First-principles data

| Crystal | Space group | System | Method | Remark | A_dip(⁴⁷Ti) (A∥ = A_iso + 2A_dip) [MHz] |
|---|---|---|---|---|---|
| monoclinic HfO2 | P21/c | F on O's site next to Ti on Hf's site, charge 0, spin 1/2, on the O site with 3 Hf at a mean 2.08 Å, about C1 symmetry, nucleus: Ti with 6 O at 2.00 to 2.32 Å and 1 F at 2.21 Å, part of the defect and with the most spin | PBEsol on HSE06 geometries | transition-metal guests' couplings missed their lab check; the orbital term is left out, and may be large | 15.9 |